First-principles data

## (101) surface of α-cristobalite SiO2 with a single-silanol density of 4.9 nm⁻², Cl atom (in Cl2H2NZr; bonded to Zr; one of 2 alike) of the adsorbed product of the step O-ZrCl3* + NH3 → O-ZrCl2(NH2)* + HCl (earlier: ZrCl4 binds at O-H and loses Cl as HCl), adsorbed at an areal density of 0.61/nm²
r2SCAN ΔSCF on r2SCAN+rVV10 geometries results
remark: its lab check passed, but had no case like this; the product may have lower forms
EB(Cl 2p3/2) (adsorbate-free surface E_vac = 0, calibrated to one experimental line): 204.68 eV